DFT results

We ran r2SCAN + SOC + Boltzmann transport with a constant mean free path on Nb5N6 (space group No. 193) (r2SCAN structure) (remark: the same calculation in r2SCAN missed its lab check) and found that its single-band carrier concentration at 295 K from the absolute value of the mean R_H is 1.60 ×10²² cm⁻³ and its carrier Hall mobility normalised to a mean free path of 1 nm at 295 K is 2.10 cm² V⁻¹ s⁻¹.
When YPt2Sn (space group No. 194) (r2SCAN structure) is calculated with r2SCAN + Boltzmann transport with a constant mean free path (remark: this method missed its lab check; so anisotropic that a polycrystal's value can lie far from the mean), the single-band carrier concentration at 295 K from the absolute value of the mean R_H is 2.01 ×10²² cm⁻³ and the carrier Hall mobility normalised to a mean free path of 1 nm at 295 K is 2.11 cm² V⁻¹ s⁻¹.
We ran r2SCAN + Boltzmann transport with a constant mean free path on Li7Pb2 (space group No. 164) (r2SCAN structure) (remark: this method missed its lab check; so anisotropic that a polycrystal's value can lie far from the mean) and found that its single-band carrier concentration at 295 K from the absolute value of the mean R_H is 0.676 ×10²² cm⁻³ and its carrier Hall mobility normalised to a mean free path of 1 nm at 295 K is 3.79 cm² V⁻¹ s⁻¹.
We ran PBEsol + Boltzmann transport with a constant mean free path on SrZn5 (space group No. 191) (r2SCAN structure) (remark: the same calculation in r2SCAN missed its lab check) and found that its single-band carrier concentration at 295 K from the absolute value of the mean R_H is 5.79 ×10²² cm⁻³ and its carrier Hall mobility normalised to a mean free path of 1 nm at 295 K is 0.891 cm² V⁻¹ s⁻¹.
We ran r2SCAN + SOC + Boltzmann transport with a constant mean free path on SrAuSi3 (space group I4mm) (r2SCAN structure) (remark: the same calculation in r2SCAN missed its lab check; so anisotropic that a polycrystal's value can lie far from the mean) and found that its single-band carrier concentration at 295 K from the absolute value of the mean R_H is 0.854 ×10²² cm⁻³ and its carrier Hall mobility normalised to a mean free path of 1 nm at 295 K is 3.77 cm² V⁻¹ s⁻¹.
When pyrite-type gold diantimonide (r2SCAN structure) is calculated with LAK + Boltzmann transport with a constant mean free path (remark: the same calculation in r2SCAN missed its lab check), the single-band carrier concentration at 295 K from the absolute value of the mean R_H is 5.79 ×10²² cm⁻³ and the carrier Hall mobility normalised to a mean free path of 1 nm at 295 K is 0.647 cm² V⁻¹ s⁻¹.
We ran LAK + Boltzmann transport with a constant mean free path on Ti2ReB2 (space group No. 127) (r2SCAN structure) (remark: the same calculation in r2SCAN missed its lab check; so anisotropic that a polycrystal's value can lie far from the mean) and found that its single-band carrier concentration at 295 K from the absolute value of the mean R_H is 4.21 ×10²² cm⁻³ and its carrier Hall mobility normalised to a mean free path of 1 nm at 295 K is 0.790 cm² V⁻¹ s⁻¹.
We ran PBEsol + Boltzmann transport with a constant mean free path on Zr3Cu4Si2 (space group No. 189) (r2SCAN structure) (remark: the same calculation in r2SCAN missed its lab check) and found that its single-band carrier concentration at 295 K from the absolute value of the mean R_H is 0.812 ×10²² cm⁻³ and its carrier Hall mobility normalised to a mean free path of 1 nm at 295 K is 2.39 cm² V⁻¹ s⁻¹.